With r2SCAN+rVV10, we obtain for a neutral antimony-on-selenium antisite defect in Cu3SbSe4 (P-43m) (32-atom cell) an electronic density of states near the Fermi level (within about 0.4 eV) of 0.397 states/eV per atom.
With r2SCAN+D3(BJ), we obtain for Zn3Al5 (R-3m) an electronic density of states near the Fermi level (within about 0.4 eV) of 0.348 states/eV per atom.
Calculations on K3WS4 (I-43m) with HSE06 yield an electronic density of states near the Fermi level (within about 0.4 eV) of 0.509 states/eV per atom.
With PBEsol, we obtain for neutral hydrogen at an interstitial site in MgIr2In (P4/mmm) (32-atom cell) an electronic density of states near the Fermi level (within about 0.4 eV) of 0.311 states/eV per atom.
Calculations on AgSn4 (Ccce) with LDA (VWN) yield an electronic density of states near the Fermi level (within about 0.4 eV) of 0.442 states/eV per atom.
Calculations on a neutral vacant palladium site (8-fold site) in Ca3HfPd4 (P4/mmm) (32-atom cell) with HSE12 (remark: doubtful) yield an electronic density of states near the Fermi level (within about 0.4 eV) of 0.385 states/eV per atom.
Calculations on substitutional hafnium on the scandium site in ScTiCu4Al2 (Fddd) (1 in 4) with r2SCAN+D3(BJ)+SOC yield an electronic density of states near the Fermi level (within about 0.4 eV) of 0.318 states/eV per atom.
With HSE06, we obtain for Ir8SeO15 (R3) an electronic density of states near the Fermi level (within about 0.4 eV) of 0.426 states/eV per atom.
With WC, we obtain for Ga substituting for Al in CrMn2Al (P4/mmm) (25% Ga) (remark: doubtful) an electronic density of states near the Fermi level (within about 0.4 eV) of 1.219 states/eV per atom, a spin polarization near EF of -27.28 %, a net spin magnetic moment per cell of 12.72 μB and a largest on-site spin moment of 2.852 μB.
Calculations on a neutral C interstitial in Ti2CGe MAX phase (P63/mmc) (32-atom cell) with PBEsol yield an electronic density of states near the Fermi level (within about 0.4 eV) of 0.390 states/eV per atom.
Calculations on substitutional tin on the germanium site in Cu2Sb-type manganese aluminum germanide (12.5% Sn) with HSE06 yield an electronic density of states near the Fermi level (within about 0.4 eV) of 0.296 states/eV per atom, a spin polarization near EF of -15.95 %, a net spin magnetic moment per cell of 28.88 μB and a largest on-site spin moment of 3.902 μB.
With r2SCAN, we obtain for a neutral vacant silver site in Mg4Ag2Cu (R-3m) (28-atom cell) an electronic density of states near the Fermi level (within about 0.4 eV) of 0.317 states/eV per atom.
With PBEsol, we obtain for substitutional tungsten on the niobium site in Nb2VPd9 (P4/mmm) (1 in 4) an electronic density of states near the Fermi level (within about 0.4 eV) of 0.976 states/eV per atom, a spin polarization near EF of 48.23 %, a net spin magnetic moment per cell of 7.094 μB and a largest on-site spin moment of 2.117 μB.
Calculations on substitutional gallium on the aluminum site in Ti3Ir2NiAl3 (P-62m) (1 in 9) with PBEsol yield an electronic density of states near the Fermi level (within about 0.4 eV) of 0.495 states/eV per atom.
Calculations on substitutional nickel on the cobalt site in BaGd2CoO5 (Immm) (1 in 4) with PBEsol yield an electronic density of states near the Fermi level (within about 0.4 eV) of 0.227 states/eV per atom, a spin polarization near EF of -60.65 %, a net spin magnetic moment per cell of 63.62 μB and a largest on-site spin moment of 6.840 μB.
Calculations on TiNbSe (P4/nmm) with rVV10 yield an electronic density of states near the Fermi level (within about 0.4 eV) of 0.681 states/eV per atom.